- Rh (space group Fm3̄m, cubic), substitutional Si impurity (SiRh): r2SCAN relaxation volume in a 216-site supercell -1.9 Å^3, nearest defect atom–Rh distance 2.66 Å, QTAIM charge of the Si defect atom 0.66 e
- InGaZnO₄ (indium gallium zinc oxide) (space group P2/m, monoclinic), Li–Sn defect pair (LiZn–SnGa), ordered cations, ground-state configuration in each charge state: HSEsol (remark: the pair may not be bound; not checked against measurements) defect relaxation volume in charge state +2 at EF = E_VBM 12.1 Å^3, V_rel (q = +2, EF = CBM) 19.4 Å^3
- monoclinic O₂Zr, substitutional Ni on the Zr site (NiZr), most stable configuration of each charge state: DD-r²SCAN (remark: not checked against measurements) defect relaxation volume in charge state -1 at EF = E_VBM -1.2 Å^3, V_rel (q = -1, EF = CBM) -1.5 Å^3
- 4H-CSi, Ag interstitial defect (Agᵢ), most stable configuration of each charge state: r2SCAN (remark: not checked against measurements) defect relaxation volume in charge state +1 at EF = E_VBM 19.1 Å^3, V_rel (q = +1, EF = CBM) 19.4 Å^3, strain derivative of the defect formation energy, dE_f/dε, for biaxial tension in the (001) plane, q = +1, EF at the VBM -548 meV/%, dE_f/dε (uniaxial stress ∥ [100], tensile ε > 0, q = +1, EF = E_VBM) -219 meV/%
- monoclinic HfO₂, C interstitial defect (Cᵢ), most stable configuration on the diffusion path: HSE06 (remark: a rival form or path lies close; not checked against measurements) defect relaxation volume in charge state -2 at EF = E_VBM 10.4 Å^3, V_rel (q = -2, EF = CBM) 10.3 Å^3
- rutile O₂Sn, substitutional Y on the Sn site (YSn), most stable configuration of each charge state: DD-r²SCAN (remark: not checked against measurements) defect relaxation volume in charge state +1 at EF = E_VBM 11.3 Å^3, V_rel (q = +1, EF = CBM) 19.9 Å^3
- β-N₄Si₃ (space group P6₃/m, hexagonal), N self-interstitial (Nᵢ), most stable configuration of each charge state: DD-r²SCAN (remark: not checked against measurements) defect relaxation volume in charge state +1 at EF = E_VBM 11.6 Å^3, V_rel (q = +1, EF = CBM) 13.9 Å^3, strain derivative of the defect formation energy, dE_f/dε, for biaxial tension in the (001) plane, q = +1, EF at the VBM -440 meV/%, strain derivative of the defect formation energy for uniaxial stress along [100] (tensile strain positive), charge state +1, EF at the VBM, minimum over defect orientations -173 meV/%, formation energy change per unit tensile strain under [100] uniaxial stress, highest value over orientations, q = +1, EF at the valence band maximum -50 meV/%
- N₂OSi₂ (space group Cmc2₁, orthorhombic), substitutional F on the O site (FO), most stable configuration of each charge state: HSE06 (remark: not checked against measurements) defect relaxation volume in charge state -1 at EF = E_VBM -3.7 Å^3, V_rel (q = -1, EF = CBM) -13.0 Å^3, strain derivative of the defect formation energy, dE_f/dε, for biaxial tension in the (001) plane, q = -1, EF at the VBM 124 meV/%, dE_f/dε (uniaxial stress ∥ [100], tensile ε > 0, q = -1, EF = E_VBM) 82 meV/%
- diamond cubic Si, Au interstitial defect (Auᵢ), most stable configuration of each charge state: DD-r²SCAN defect relaxation volume in charge state +1 at EF = E_VBM 18.4 Å^3, V_rel (q = +1, EF = CBM) 15.7 Å^3, strain derivative of the defect formation energy, dE_f/dε, for biaxial tension in the (001) plane, q = +1, EF at the VBM -144 meV/%, strain derivative of the defect formation energy for uniaxial stress along [110] (tensile strain positive), charge state +1, EF at the VBM, minimum over defect orientations -79 meV/%, formation energy change per unit tensile strain under [110] uniaxial stress, highest value over orientations, q = +1, EF at the valence band maximum -56 meV/%
- intermetallic RuAl (space group Pm3̄m, cubic), substitutional Si on the Al site (SiAl): r2SCAN relaxation volume in a 216-site supercell -2.4 Å^3, nearest defect atom–Ru distance 2.53 Å, QTAIM charge of the Si defect atom 0.58 e
- intermetallic Ni₂Al₃ (space group P3̄m1, trigonal), off-center H on the Al site, 1a sublattice of Al: r2SCAN relaxation volume in a 180-site supercell -3.9 Å^3, nearest defect atom–Ni distance 1.64 Å, off-centre displacement of the H defect atom from its site 1.06 Å, QTAIM charge of the H defect atom -0.33 e
- wurtzite GaN (space group P63mc), Li on Ga's site next to O on N's site, in its lowest form at each charge: DD-r²SCAN (remark: not checked against measurements) defect relaxation volume in charge state -1 at EF = E_VBM 0.3 Å^3, V_rel (q = -1, EF = CBM) -5.8 Å^3, strain derivative of the defect formation energy, dE_f/dε, for biaxial tension in the (001) plane, q = -1, EF at the VBM 8 meV/%, strain derivative of the defect formation energy for uniaxial stress along [100] (tensile strain positive), charge state -1, EF at the VBM, minimum over defect orientations 0 meV/%, formation energy change per unit tensile strain under [100] uniaxial stress, highest value over orientations, q = -1, EF at the valence band maximum 8 meV/%
- cubic Sc2O3 (space group Ia-3), interstitial H, in the lowest form on its migration path: r2SCAN (remark: not checked against measurements) defect relaxation volume in charge state +1 at EF = E_VBM 2.6 Å^3, V_rel (q = +1, EF = CBM) 3.9 Å^3
- quartz (O₂Si) (space group P3₂21, trigonal), substitutional As on the Si site (AsSi), most stable configuration of each charge state: DD-r²SCAN (remark: not checked against measurements) defect relaxation volume in charge state -1 at EF = E_VBM 22.1 Å^3, V_rel (q = -1, EF = CBM) 1.4 Å^3, strain derivative of the defect formation energy, dE_f/dε, for biaxial tension in the (001) plane, q = -1, EF at the VBM -96 meV/%, strain derivative of the defect formation energy for uniaxial stress along [100] (tensile strain positive), charge state -1, EF at the VBM, minimum over defect orientations -58 meV/%, formation energy change per unit tensile strain under [100] uniaxial stress, highest value over orientations, q = -1, EF at the valence band maximum -10 meV/%
- C (space group Fd-3m), In on C's site, in its lowest form at each charge: r2SCAN defect relaxation volume in charge state +1 at EF = E_VBM 16.2 Å^3, V_rel (q = +1, EF = CBM) 17.0 Å^3, strain derivative of the defect formation energy, dE_f/dε, for biaxial tension in the (001) plane, q = +1, EF at the VBM -815 meV/%, strain derivative of the defect formation energy for uniaxial stress along [110] (tensile strain positive), charge state +1, EF at the VBM, minimum over defect orientations -421 meV/%, formation energy change per unit tensile strain under [110] uniaxial stress, highest value over orientations, q = +1, EF at the valence band maximum -383 meV/%
- anatase O₂Ti (space group I4₁/amd, tetragonal), substitutional Ni on the Ti site (NiTi), most stable configuration of each charge state: HSE06 (remark: not checked against measurements) defect relaxation volume in charge state -2 at EF = E_VBM 2.9 Å^3, V_rel (q = -2, EF = CBM) 3.4 Å^3
- Al (space group Fm-3m), vanadium (V, which isn't a vacancy) on Al's site next to a vacancy of Al, in the lowest form on its migration path: RPBE (remark: the same calculation in PBEsol missed its lab check) V_rel -11.6 Å^3
- alpha-Al₂O₃ (space group R3̄c, rhombohedral), substitutional Au on the Al site (AuAl), most stable configuration of each charge state: DD-r²SCAN (remark: not checked against measurements) relaxation volume of the defect with charge 0 10.7 Å^3
- RhAl (space group Pm-3m), interstitial Al, Al-Al dumbbell on Al's site, oriented about ⟨01-1⟩: r2SCAN relaxation volume in a 108-site supercell 26.7 Å^3
- Cu (space group Fm3̄m, cubic), substitutional Br impurity (BrCu): r2SCAN relaxation volume in a 216-site supercell 12.4 Å^3, nearest defect atom–Cu distance 2.64 Å, QTAIM charge of the Br defect atom -0.46 e
- HfZrO₄ (hafnium zirconium oxide) (space group Pc, monoclinic), substitutional Al on the Hf site (AlHf), alloy with ordered site occupancies, energetically preferred defect structure taken separately for each charge: DD-r²SCAN (remark: not checked against measurements) defect relaxation volume in charge state -1 at EF = E_VBM -2.4 Å^3, V_rel (q = -1, EF = CBM) -4.5 Å^3, strain derivative of the defect formation energy, dE_f/dε, for biaxial tension in the (001) plane, q = -1, EF at the VBM 52 meV/%, dE_f/dε (uniaxial stress ∥ [100], tensile ε > 0, q = -1, EF = E_VBM) 4 meV/%
- zircon-type HfO₄Si, P–vacancy defect pair (PSi–VO), most stable configuration of each charge state: DD-r²SCAN (remark: not checked against measurements) defect relaxation volume in charge state +1 at EF = E_VBM -3.9 Å^3, V_rel (q = +1, EF = CBM) 0.0 Å^3, strain derivative of the defect formation energy, dE_f/dε, for biaxial tension in the (001) plane, q = +1, EF at the VBM 36 meV/%, strain derivative of the defect formation energy for uniaxial stress along [100] (tensile strain positive), charge state +1, EF at the VBM, minimum over defect orientations 6 meV/%, formation energy change per unit tensile strain under [100] uniaxial stress, highest value over orientations, q = +1, EF at the valence band maximum 28 meV/%
- 2H-AlN, Mg–O defect pair (MgAl–ON), most stable configuration of each charge state: HSE06 (remark: not checked against measurements) defect relaxation volume in charge state +1 at EF = E_VBM 3.9 Å^3, V_rel (q = +1, EF = CBM) 10.9 Å^3, strain derivative of the defect formation energy, dE_f/dε, for biaxial tension in the (001) plane, q = +1, EF at the VBM -48 meV/%, strain derivative of the defect formation energy for uniaxial stress along [100] (tensile strain positive), charge state +1, EF at the VBM, minimum over defect orientations -19 meV/%, formation energy change per unit tensile strain under [100] uniaxial stress, highest value over orientations, q = +1, EF at the valence band maximum -14 meV/%
- β-Ga₂O₃, Mn interstitial defect (Mnᵢ), most stable configuration on the diffusion path: HSE06 (remark: a rival form or path lies close; not checked against measurements) defect relaxation volume in charge state +2 at EF = E_VBM 18.1 Å^3, V_rel (q = +2, EF = CBM) 32.9 Å^3
- CuAl2 (space group I4/mcm), interstitial Cu, in an open site, not as a dumbbell, lowest such form found: r2SCAN relaxation volume in a 96-site supercell 17.0 Å^3
- α-MoSi₂, substitutional Sn on the Si site (SnSi): RPBE (remark: not checked against measurements) V_rel 9.9 Å^3, strain derivative of the formation energy under tensile biaxial strain in the (001) plane -173 meV/%, slope of defect formation energy vs. axial tensile strain, uniaxial stress in the [100] direction -65 meV/%
- Al3V (space group I4/mmm), interstitial Al, Al-Al dumbbell on Al's site, oriented about ⟨001⟩, D022 structure: r2SCAN relaxation volume in a 108-site supercell 24.8 Å^3
- intermetallic Al₃Sc (space group Pm3̄m, cubic), vacant Al site (VAl): r2SCAN relaxation volume in a 108-site supercell -0.8 Å^3
- face-centered cubic Ag, substitutional Re impurity (ReAg): RPBE (remark: the same calculation in PBEsol missed its lab check) V_rel -4.4 Å^3, strain derivative of the formation energy under tensile biaxial strain in the (111) plane 23 meV/%, slope of defect formation energy vs. axial tensile strain, uniaxial stress in the [100] direction 3 meV/%
- W₅Si₃ (tungsten silicide) (space group I4/mcm, tetragonal), W-on-Si antisite (WSi), 8-fold site with m.2m symmetry: r2SCAN relaxation volume in a 128-site supercell 6.1 Å^3, Bader charge of the W antisite atom 0.00 e
- zinc-blende GaP (space group F4̄3m, cubic), vacancy–H defect pair (Va_Ga–Hᵢ), most stable configuration of each charge state: DD-r²SCAN (remark: not checked against measurements) defect relaxation volume in charge state -2 at EF = E_VBM -6.4 Å^3, V_rel (q = -2, EF = CBM) -0.6 Å^3, strain derivative of the defect formation energy, dE_f/dε, for biaxial tension in the (001) plane, q = -2, EF at the VBM 41 meV/%, strain derivative of the defect formation energy for uniaxial stress along [110] (tensile strain positive), charge state -2, EF at the VBM, minimum over defect orientations 11 meV/%, formation energy change per unit tensile strain under [110] uniaxial stress, highest value over orientations, q = -2, EF at the valence band maximum 29 meV/%
- bixbyite In2O3 (space group Ia-3), interstitial F next to interstitial H, in its lowest form at each charge: r2SCAN (remark: not checked against measurements) relaxation volume of the defect with charge 0 9.8 Å^3, lower bound over defect orientations of the formation energy change per unit tensile biaxial strain in the (001) plane, defect charge 0 -124 meV/%, max. slope of formation energy vs. (001) biaxial tensile strain across orientational variants of the defect, charge 0 -89 meV/%, lowest slope of formation energy vs. tensile strain among defect orientations, uniaxial stress along [110], charge 0 -81 meV/%, rate of change of the formation energy with uniaxial-stress tensile strain along [110], q = 0, highest value over orientations 1 meV/%